Simulation summary

Q: What does HSE06 give for a gallium–sulfur defect pair (Ga_Al–S_N) in AlN (charge 0, spin 1/2, about Cs symmetry, nucleus: S with 3 Al at 2.21 to 2.25 Å and 1 Ga at 2.36 Å, part of the defect, 2.36 Å from the atom with the most spin) (remark: the isotropic part lacks core polarization)?
A: The isotropic hyperfine parameter a for ³³S is -1.69 MHz and the anisotropic ³³S hyperfine parameter b (A∥ = a + 2b) is -0.14 MHz.

Task: estimate the r²SCAN on HSE06 geometries result for a sulfur–vacancy defect pair (S_O–V_Zn) in ZnO (charge +1, spin 1/2, about C1 symmetry, nucleus: S with 1 O at 1.63 Å and 2 Zn at 2.42 to 2.69 Å, part of the defect and with the most spin) (remark: the isotropic part lacks core polarization).
Answer: isotropic hyperfine parameter a for ³³S 116 MHz and anisotropic ³³S hyperfine parameter b (A∥ = a + 2b) 47.0 MHz